magnesium monoxide
functional: HSE06
calculated largest energy gap near the Fermi level: 6.542 eV
calculated E_LUMO − E_HOMO: 6.542 eV
lab value: band gap = 7.8 eV (magnesia)